DFT results

crystal  symmetry  system  functional  volume [Å³ per atom]
BaPdRuGe2  I-4m2  -  MACE-MPA-0 (machine-learned potential)  22.2
YbFe2Ge2  I4/mmm  spins alternating (001) planes  r2SCAN+rVV10  16.3
Pb6S5Se  C2/m  -0.8% uniaxial strain along [100]  SevenNet-l3i5 (machine-learned potential)  27.5
ZrMoSi2C4  P3m1  -  DFT (PBEsol)  12.3